First-principles data

Within r2SCAN+rVV10, BaS$_{4}$Sm$_{2}$ (Pnma, No. 62) is found to have an average vibrational frequency of the barium atoms of 91 cm⁻¹, an average vibrational frequency of the samarium atoms of 109 cm⁻¹ and an average vibrational frequency of the sulfur atoms of 218 cm⁻¹.
Within r2SCAN+U, Co2(OH)3Cl (C2/m) is found to have an average vibrational frequency of the cobalt atoms of 192 cm⁻¹, an average vibrational frequency of the oxygen atoms of 436 cm⁻¹, an average vibrational frequency of the hydrogen atoms of 1669 cm⁻¹ and an average vibrational frequency of the chlorine atoms of 160 cm⁻¹.
Within r2SCAN+rVV10, AgCr$_{2}$Te$_{4}$ (Fd$\bar{3}$m, No. 227) is found to have an average vibrational frequency of the silver atoms of 100 cm⁻¹, an average vibrational frequency of the chromium atoms of 199 cm⁻¹ and an average vibrational frequency of the tellurium atoms of 111 cm⁻¹.
Within r²SCAN, Ag$_{2}$Cr$_{2}$NiSe$_{6}$ (C2/m, No. 12) is found to have a mean vibrational frequency of 148 cm⁻¹, a Debye temperature from the first moment of the phonon density of states of 283 K, a maximum phonon gap of 37 cm⁻¹, a ZPE of 27.4 meV/atom and a specific heat at constant volume at 298 K of 0.306 J/(g K).
cubic Ge$_{2}$Lu$_{2}$O$_{7}$ was studied in r²SCAN, where its average vibrational frequency of the lutetium atoms equals 125 cm⁻¹, its average vibrational frequency of the germanium atoms equals 288 cm⁻¹ and its average vibrational frequency of the oxygen atoms equals 487 cm⁻¹.
Within r²SCAN, IrNi$_{4}$ (I4/m, No. 87) is found to have an average vibrational frequency of the nickel atoms of 204 cm⁻¹ and an average vibrational frequency of the iridium atoms of 132 cm⁻¹.
Ta$_{8}$W (I4/mmm, No. 139) was studied in r²SCAN, where its average vibrational frequency of the tantalum atoms equals 124 cm⁻¹ and its average vibrational frequency of the tungsten atoms equals 134 cm⁻¹.
Zr3TiS8 (R-3m) was studied in r2SCAN+rVV10, where its average vibrational frequency of the zirconium atoms equals 151 cm⁻¹, its average vibrational frequency of the titanium atoms equals 189 cm⁻¹ and its average vibrational frequency of the sulfur atoms equals 249 cm⁻¹.
Cd4TeSe2S (I-42m) was studied in r2SCAN+rVV10, where its average vibrational frequency of the cadmium atoms equals 98 cm⁻¹, its average vibrational frequency of the tellurium atoms equals 111 cm⁻¹, its average vibrational frequency of the selenium atoms equals 147 cm⁻¹ and its average vibrational frequency of the sulfur atoms equals 245 cm⁻¹.
Within r²SCAN, CuS$_{4}$ScSn (Imma, No. 74) is found to have a mean vibrational frequency of 206 cm⁻¹, a Debye temperature from the first moment of the phonon density of states of 396 K, a maximum phonon gap of 0 cm⁻¹, a ZPE of 38.4 meV/atom and a specific heat at constant volume at 298 K of 0.447 J/(g K).
B$_{2}$CrIr$_{5}$Sc$_{2}$ (P4/mbm, No. 127) was studied in r²SCAN, where its mean vibrational frequency equals 241 cm⁻¹, its Debye temperature from the first moment of the phonon density of states equals 462 K, its maximum phonon gap equals 84 cm⁻¹, its ZPE equals 44.8 meV/atom and its specific heat at constant volume at 298 K equals 0.193 J/(g K).
ziesite (Cu$_{2}$O$_{7}$V$_{2}$) was studied in r²SCAN, where its average vibrational frequency of the copper atoms equals 199 cm⁻¹, its average vibrational frequency of the vanadium atoms equals 406 cm⁻¹ and its average vibrational frequency of the oxygen atoms equals 433 cm⁻¹.